HSE06 predicts that La2MgGeO6 (R-3) has a calculated band gap of 6.01 eV.
HSE06 predicts that CdCu2S2SnTe2 (Fmm2, No. 42) has a calculated band gap of 0.56 eV.
r²SCAN gives NbO16Sc2Si4Ta (P-4m2, No. 115) a calculated band gap of 3.35 eV.
HSE06 gives PbMo6O12 (I4/m) a calculated band gap of 1.49 eV.
G0W0 with spin-orbit coupling gives AsBiO4 (P2_1/m, No. 11) a calculated band gap of 5.39 eV.
r²SCAN predicts that KPS2Y2 (P-3m1, No. 164) has a calculated band gap of 1.19 eV.
HSE06 gives AlF8Li5 (P6_3mc, No. 186) a calculated band gap of 10.30 eV.
PBE0 gives Ca24Mg7O32Pt (C2/m, No. 12) a calculated band gap of 3.92 eV.
HSE06 predicts that Ba2Ca3Si2N6 (C2/c) has a calculated band gap of 2.80 eV.
r²SCAN gives Sr8O7(O2) (R-3m) a calculated band gap of 3.62 eV.
r2SCAN+rVV10 gives AgCaFS (Pccm, No. 49) a calculated band gap of 2.34 eV.
HSE06 predicts that O2Si (P6/mmm, No. 191) has a calculated band gap of 7.13 eV. Experiment gives O2Si (amorphous, fused silica) a band gap of 9.0 eV (298 K).